DFT results

When antimony sulfobromide in Pnma is calculated with rev-vdW-DF2, the CBM effective mass is 0.37 m_0. When YInGeSiO7 in P1 is calculated with DFT (PBEsol), the CBM effective mass is 0.39 m_0. We ran GFN1-xTB (tight binding) on HfTi3O8 in C222 (+1.2% uniaxial strain along [010]) (remark: doubtful) and found that its CBM effective mass is 1.20 m_0. When an ultrathin sheet of BiSbSe2Te is calculated with DFT (PBEsol), the CBM effective mass is 0.10 m_0. When ordered AgBr0.5I0.5 in C2/m (+3.6% shear strain between [010] and [100]) is calculated with GFN1-xTB (tight binding), the CBM effective mass is 0.42 m_0. When ordered Ge0.25Si0.75O2 in C2/m is calculated with RPBE+D3, the CBM effective mass is 0.44 m_0. We ran DFT (PBEsol) on Nb4AgLuO12 in P-1 and found that its CBM effective mass is 1.85 m_0. When B2PSb in R3m is calculated with GLLB-SC, the CBM effective mass is 0.32 m_0. We ran DFT-LDA on ordered Sn0.2Si0.8C in R3m (+3% uniaxial strain along [11-20]) and found that its CBM effective mass is 0.36 m_0. We ran PBEsol+U on In2Cu3ScO6 in C2/m (+1.5% uniaxial strain along [010]) and found that its CBM effective mass is 0.48 m_0. When RuMoSr2Ba2O8 in Amm2 (+2% biaxial strain in the (001) plane) is calculated with DFT (PBE), the CBM effective mass is 0.69 m_0. When ordered AlP0.4As0.6 in R3m is calculated with optB88-vdW, the CBM effective mass is 0.34 m_0.